Compound  Space group  Case  Functional  Remark  Substitution energy E_sub [eV]
monoclinic CdGa4As4Se  No. 8  Ge_Ga center (site 2 of 4), 1 out of 12  DFT (LDA)  doubtful: it includes the strain energy of another functional's geometry  1.04
monoclinic Ge3Si3N8  No. 6  B_Si center (site 1 of 3), 1 out of 6  DFT-r2SCAN  doubtful: it includes the strain energy of another functional's geometry  3.54
Si2GeSn  P-4m2  As substituting for Ge, 1 in 8  DFT-PBEsol  -  0.63
monoclinic GeSi9  No. 8  B_Si center (site 1 of 5), 1 out of 27  DFT (LDA)  doubtful: it includes the strain energy of another functional's geometry  0.61
Hf5Zr  P-6m2  Sc substituting for Hf (site 2 of 3), 1 in 20  DFT-r2SCAN  doubtful: it includes the strain energy of another functional's geometry  -0.13
cubic MgAg2Al  No. 225  Au_Ag center, 1 out of 16  DFT-PBEsol  doubtful: it includes the strain energy of another functional's geometry  -0.67
gamma-germanium(IV) nitride  -  Sn_Ge center (6-fold site), 1 out of 12  DFT-PBEsol  doubtful  1.15
hP12-tungsten diboride  -  P_B center (site 3 of 3), 1 out of 32  DFT-PBEsol  -  4.51
fluorite-type AuGa2  -  Sn_Ga center, 1 out of 16  DFT-PBEsol  -  0.20
MoCoNi3Si7  R3m  Sn substituting for Si (site 5 of 7), 1 in 21  PET-OMat-S (machine-learned potential)  -  1.08
Hg2ZnTe3  C2  Ag substituting for Hg, 1 in 8  DFT (LDA)  doubtful: it includes the strain energy of another functional's geometry  0.28
willemite-II trisilicon tetranitride  -  C_N center, 1 out of 16  DFT-PBE  -  2.97